DFT results

formula; symmetry; system; theory; result
MnNb; Cmmm, orthorhombic; (010) surface, film 9.0 angstroms in thickness; DFT-PBE; "mean distance to the closest neighbouring atom 2.572 angstrom; film thickness (nucleus to nucleus) 6.959 angstrom; smallest interatomic separation 2.544 angstrom"
CoRuSi2; P4/mmm, tetragonal; (110) surface, film 6.2 angstroms in thickness; DFT-PBE; "mean distance to the closest neighbouring atom 2.399 angstrom; film thickness (nucleus to nucleus) 4.189 angstrom; smallest interatomic separation 2.296 angstrom"
tantalum diselenide; P63/mmc, hexagonal; 2D sheet, N = 3 layers; PBE+D3(BJ); "mean distance to the closest neighbouring atom 2.597 angstrom; thickness between the outermost atoms 16.09 angstrom; average interlayer spacing 6.358 angstrom"
Mg4SeTe3; P3m1; (11-20) surface, 6.8 Å film; DFT-PBE; "mean distance to the closest neighbouring atom 2.677 angstrom; film thickness (nucleus to nucleus) 4.986 angstrom; smallest interatomic separation 2.506 angstrom"